Simulation summary

Compound, System, Theory, Quadrupole coupling eQVzz/h of ⁷⁵As [MHz], Net spin on the atom (in its Voronoi cell) [electrons]
zinc blende GaAs, "Wᵢ defect, charge +3, spin 3/2, about Td symmetry, nucleus: As with 4 Ga at 2.37 to 2.47 Å, 5.06 Å from the atom with the most spin, mean of 4 alike", r²SCAN on HSE06 geometries, 75.7, 0.018